Simulation summary

Calculations on the neutral point defect V(Cu) (site 2 of 3) in NiCu5Al6 (Cmmm) (36 atoms per supercell, pure elements as reference) with AM05 (remark: doubtful: it includes the strain energy of another functional's geometry) yield a defect formation energy of 0.3 eV. With WC, we obtain for the neutral point defect V(O) (site 4 of 4) in MgZn7O8 (C2) (32 atoms per supercell, pure elements as reference) (remark: doubtful: it includes the strain energy of another functional's geometry) a defect formation energy of 4.5 eV. With r2SCAN+D4, we obtain for the neutral point defect Au(As) in Cs3K2AuAs2 (R-3m) (32 atoms per supercell, pure elements as reference) a defect formation energy of 2.2 eV. Calculations on the neutral point defect V(F) (site 2 of 3) in PdF5 (C2/c) (36-atom simulation cell, Pd-rich chemical potentials) with r2SCAN+rVV10 yield a defect formation energy of 0.0 eV. With AM05, we obtain for the neutral point defect V(Cd) (site 2 of 7) in Cd7HgSe7Te (Cm) (32 atoms per supercell, pure elements as reference) (remark: doubtful: it includes the strain energy of another functional's geometry) a defect formation energy of 3.2 eV. Calculations on a neutral Mo vacancy (next to 2 Mo and 6 Nb) in Nb3Mo5 (Im-3m) (32-atom cell, Nb-rich) with HSE06 (remark: doubtful: it includes the strain energy of another functional's geometry) yield a defect formation energy of 3.5 eV. Calculations on the neutral point defect V(Ir) (site 1 of 2) in Ir3Rh5 (Pmm2) (32-atom simulation cell, Rh-rich chemical potentials) with BLYP (remark: doubtful: it includes the strain energy of another functional's geometry) yield a defect formation energy of 0.7 eV. With vdW-DF-cx, we obtain for the neutral point defect V(S) (site 2 of 4) in Mg2Zn3S4Se (Cm) (30 atoms per supercell, pure elements as reference) (remark: doubtful: it includes the strain energy of another functional's geometry) a defect formation energy of 4.1 eV. With BLYP, we obtain for the neutral point defect H(i) in K5PtAuO2 (P4/mmm) (36 atoms per supercell, pure elements as reference) (remark: doubtful: it includes the strain energy of another functional's geometry) a defect formation energy of 0.2 eV. With r²SCAN, we obtain for the neutral point defect Te(Cl) in vacancy-ordered double perovskite Cs2TeCl6 (36 atoms per supercell, pure elements as reference) a defect formation energy of 2.9 eV. Calculations on the neutral point defect V(Sb) in HfNi6Sb (P4/mmm) (32 atoms per supercell, pure elements as reference) with HSE06 (remark: doubtful: it includes the strain energy of another functional's geometry) yield a defect formation energy of 2.9 eV. With rSCAN, we obtain for the neutral point defect Sn(Pb) (site 1 of 4) in Pb5Sn3S8 (Pmm2) (32 atoms per supercell, pure elements as reference) a defect formation energy of 0.6 eV. With N12, we obtain for the neutral point defect V(Ta) (site 1 of 2) in Ta3WTi2C6 (P-1) (24 atoms per supercell, pure elements as reference) (remark: doubtful: it includes the strain energy of another functional's geometry) a defect formation energy of 6.2 eV. Calculations on the neutral point defect Ge(Si) (next to 4 Ge) in SiGe (R3) (32-atom simulation cell, Ge-rich chemical potentials) with GAM (remark: doubtful: it includes the strain energy of another functional's geometry) yield a defect formation energy of 0.6 eV. With r²SCAN, we obtain for the neutral point defect V(Zn) (site 8 of 8) in Zn8S5Se3 (R3m) (48 atoms per supercell, pure elements as reference) a defect formation energy of 4.3 eV. Calculations on the neutral point defect V(Pd) (next to 8 Pt and 4 Ru) in RuPt4Pd3 (I4/mmm) (32 atoms per supercell, pure elements as reference) with PBEsol yield a defect formation energy of 1.1 eV. With HSE06, we obtain for the neutral point defect Sn(Cu) in Cu4Zn8Sn (C2/m) (26 atoms per supercell, pure elements as reference) (remark: doubtful: it includes the strain energy of another functional's geometry) a defect formation energy of 2.1 eV. Calculations on the neutral point defect V(Sn) in Ba2Ag4SnGe3 (P-4m2) (40 atoms per supercell, pure elements as reference) with rVV10 (remark: doubtful: it includes the strain energy of another functional's geometry) yield a defect formation energy of 0.9 eV. With r2SCAN+D3(BJ), we obtain for the neutral point defect V(Y) in Y3IrAl3SnGe (P3) (27 atoms per supercell, pure elements as reference) (remark: doubtful: it includes the strain energy of another functional's geometry) a defect formation energy of 3.3 eV. Calculations on the neutral point defect H(i) in Pb5ZnS5Te (P1) (24 atoms per supercell, pure elements as reference) with PBEsol yield a defect formation energy of 0.7 eV. Calculations on the neutral point defect Vac(V) in V2Ni9Ge (P4/mmm) (48 atoms per supercell, pure elements as reference) with r²SCAN yield a defect formation energy of 1.2 eV. Calculations on the neutral point defect V(O) (5-fold site) in Mg6MnO8 (Fm-3m) (30 atoms per supercell, pure elements as reference) with r²SCAN yield a defect formation energy of 5.6 eV. Calculations on the neutral point defect Ge(i) in Ca2FeIr4Ge3 (P-4m2) (30 atoms per supercell, pure elements as reference) with LDA (remark: not the ground state; doubtful: it includes the strain energy of another functional's geometry) yield a defect formation energy of 0.9 eV. With MACE-MPA-0 (machine-learned potential), we obtain for the neutral point defect Sn(Ge) (next to 4 Sn) in Si7Ge3Sn4 (P1) (28 atoms per supercell, pure elements as reference) a defect formation energy of 0.2 eV. With HSE06, we obtain for the neutral point defect V(O) (site 2 of 2) in PtNiPb2O6 (R3) (40 atoms per supercell, pure elements as reference) (remark: not the ground state; doubtful: it includes the strain energy of another functional's geometry) a defect formation energy of 1.7 eV. With MACE-MPA-0 (machine-learned potential), we obtain for the neutral point defect O(i) in Au3Ag7Sn (P3m1) (33 atoms per supercell, pure elements as reference) a defect formation energy of -0.6 eV. Calculations on the neutral point defect Sr(In) (5-fold site) in Sr3In7Ga4 (P-1) (28 atoms per supercell, pure elements as reference) with optB88-vdW (remark: doubtful: it includes the strain energy of another functional's geometry) yield a defect formation energy of 0.6 eV. Calculations on the neutral point defect V(S) (site 8 of 8) in MgCd4Zn3S8 (Cm) (32 atoms per supercell, pure elements as reference) with PBEsol yield a defect formation energy of 2.9 eV. With optB88-vdW, we obtain for the neutral point defect V(S) (3-fold site) in Bi2OS2 (Cmc21) (30 atoms per supercell, pure elements as reference) (remark: doubtful: it includes the strain energy of another functional's geometry) a defect formation energy of 1.9 eV. With r2SCAN+SOC, we obtain for the neutral point defect Pd(In) in PdAu2In (I-4m2) (32 atoms per supercell, pure elements as reference) (remark: doubtful: it includes the strain energy of another functional's geometry) a defect formation energy of 0.4 eV. Calculations on the neutral point defect V(P) in InGa3PAs3 (Pmm2) (32 atoms per supercell, pure elements as reference) with PBEsol yield a defect formation energy of 2.6 eV. With PBEsol, we obtain for a neutral Ru vacancy (site 5 of 5) in Ru5Rh (C2/m) (36-atom cell, Rh-rich) a defect formation energy of 3.1 eV.